Calculated properties

scalar-relativistic r²SCAN run on an isolated pair of neutral Cd and Au atoms, lowest electronic state found, relative to the separate atoms (remark: not checked against measurements) finished: interaction energy (1.5 Å apart) = 36.00 eV, interaction energy (1.6 Å apart) = 22.75 eV, interaction energy (1.8 Å apart) = 8.289 eV, interaction energy (2 Å apart) = 2.157 eV, interaction energy (2.2 Å apart) = -0.287 eV, interaction energy (2.4 Å apart) = -1.110 eV
one-shot HSE06 on r²SCAN+rVV10 orbitals and geometries run on substrate-free Hf0.5Zr0.5O2 film 5 cation layers thick, cut parallel to the (201) plane of the antipolar Pbca crystal, clean slab, Hf and Zr on alternating planes, indexed to a 10.0 × 5.2 × 5.1 Å bulk cell (remark: not checked against measurements) finished: energy of the crystal that it was cut from relative to the bulk monoclinic (P21/c) phase = 54.8 meV per cation
r²SCAN+rVV10 run on cubic ordered In0.75Al0.25As (P-43m), Sb_Al, ordered phase of the alloy finished: Bader charge of the Sb atom (defect charge +2) = 0.62 e, Bader charge of the Sb atom (defect charge +1) = 0.62 e, Bader charge of the Sb atom (defect charge 0) = 0.63 e
optB88-vdW//rev-vdW-DF2 run on elementary step cyclo[C(CH2CH3)CH2CH2CH2CHCH]* → cyclo[C(CH2CH3)CH2CH2CHCHCH]* + H* on the Ru(10-15) surface (remark: not checked against measurements) finished: reaction energy (each species adsorbed separately) = -0.31 eV
transition-state theory on rev-vdW-DF2 run on single N adatom on clean TiN(100) (remark: the same calculation in r2SCAN+rVV10 missed its lab check on barriers; the prefactor is assumed, and may be tenfold off) finished: rate per path of hopping in the easiest direction (25 °C) = 36 s⁻¹, rate per path of hopping in the easiest direction (100 °C) = 8100 s⁻¹, rate per path of hopping in the easiest direction (250 °C) = 4.3e+06 s⁻¹, rate per path of hopping in the easiest direction (400 °C) = 1.5e+08 s⁻¹
ωB97M-V/C-PCM//B3LYP-D4 run on the aqueous cleavage of the Si-H bond of SiH(SiH3)2-H (a cluster model of silicon) by OH⁻, 3 further explicit waters, etchant at 1 mol/L, associative path (remark: this method missed its lab check; the change with temperature is unreliable) finished: log10 of the Eyring rate per bond in s⁻¹ (80 °C, 1 mol/L of etchant) = 1.6
ωB97X-D3(BJ) run on gaseous Ir(C5Me5)(CO)2⁻, doublet, anion of: dicarbonyl(pentamethylcyclopentadienyl)iridium (remark: the ion is at best metastable) finished: lowest Hirshfeld spin population on one carbonyl ligand = 0.14, highest Hirshfeld spin population on one carbonyl ligand = 0.31
r2SCAN run on ZnInGaO4 (R3m), interstitial Mg finished: Bader charge of the Mg atom (defect charge +2) = 1.73 e
PBE0-D3(BJ)//ωB97X-D3(BJ) run on gas-phase ligand exchange Ir(EtCp)(cod) + Al(CH3)3 → Ir(CH3)(cod) + Al(EtCp)(CH3)2, cod: 1,5-cyclooctadiene (remark: not checked against measurements) finished: transition-state enthalpy at 298 K (relative to the separated reactants, singlet path, step 1 of 2) = 90.5 kJ/mol
B2GP-PLYP-D3(BJ)//ωB97X-D3(BJ) run on gas-phase electron-impact dissociative ionization GaCl2(NH2) + e⁻ → Cl⁺ + GaCl(NH2) + 2e⁻ (remark: not checked against measurements) finished: thermochemical threshold energy at 0 K = 17.21 eV
PBE0-D3(BJ) run on gaseous Zn(acac)2(SMe2), acac: acetylacetonato finished: dipole moment = 2.11 D, HOMO energy = -6.25 eV, theoretical HOMO-LUMO gap = 5.34 eV, zero-point energy = 794.2 kJ/mol, standard entropy at 298 K = 697 J/(mol K), harmonic wavenumber of the strongest infrared band = 1657 cm-1
r2SCAN run on a stack of amorphous Hf0.5Zr0.5O2 on amorphous SiO2, interface 1 (remark: one small model of the interface; the same calculation in HSE06 missed its lab check) finished: valence band offset (VBM of amorphous Hf0.5Zr0.5O2 less that of amorphous SiO2) = 0.68 eV, conduction band offset (CBM of amorphous SiO2 less that of amorphous Hf0.5Zr0.5O2) = 1.47 eV